DFT results

shorted thin-film capacitor of wurtzite-structured Zn0.67Mg0.33O(0001) with Al-terminated NiAl(001) as top and bottom electrodes, 8 cation planes thick, ordered alloy with zigzag chains of the rarer cation, CsCl-type NiAl strained to fit the film, single domain | r²SCAN+rVV10 (remark: not checked against measurements) | mean out-of-plane polar cation-anion offset in the bulk: 0.61 Å